Simulation summary

Formula & System & Method & Remark & Result \\
\hline
the gas-phase dissociative electron attachment e⁻ + NbOBr2 → NbBr2⁻ + O & - & CCSD(T)//ωB97X-D3(BJ) & not checked against measurements; a large triples correction; a ground state's spin is unsure & thermochemical threshold energy at 0 K 5.86 eV \\
gaseous SbH2(SiMe3) & name: dihydrido(trimethylsilyl)antimony & binary-encounter-Bethe (BEB) theory on Hartree-Fock orbitals with an ωB97M-V threshold & not checked against measurements & peak total electron-impact ionization cross section 17.6 Å²; electron energy at the peak of the ionization cross section 64 eV \\
layered hexagonal (held flat) ZnO with Ca on 25% of the cation sites & stress-free, one quasi-random Zn36Ca12O48 cell & DFT (r2SCAN) & not checked against measurements & energy relative to the wurtzite phase 80.6 meV per formula unit \\
amorphous In-Ga-Zn oxide (In:Ga:Zn = 3:2:1) & In atom (neighbours O at 2.10, 2.11, 2.14, 2.19, 2.20 and 2.33 Å; nearest metal Ga at 3.01 Å; 4.39 Å from the defect) at interstitial H (charge 0; as H on metal; nearest metals Zn at 1.7 Å, Zn at 2.3 Å, Ga at 2.9 Å, Ga at 3.2 Å and Ga at 3.3 Å) & LAK on r2SCAN geometries & a learned potential made the glass; the structure isn't a minimum in HSE06; the isotropic part lacks core polarization; this form is never the stable one in HSE06 & isotropic ¹¹⁵In hyperfine coupling 21.7 MHz; principal ¹¹⁵In hyperfine value (smallest in size) 17.3 MHz; principal ¹¹⁵In hyperfine value (middle in size) 18.1 MHz; principal ¹¹⁵In hyperfine value (largest in size) 29.7 MHz \\